## amorphous In₂O₃, In atom (bonded to 5 O at 2.05 to 2.28 Å) (the lower in coupling of 2 such), quenched sample no. 5, free of defects
HSE06 on r2SCAN geometries results
remark: such values missed their lab check, which had only other elements; a learned potential made the glass
quadrupole coupling constant C_Q of ¹¹⁵In: -160 MHz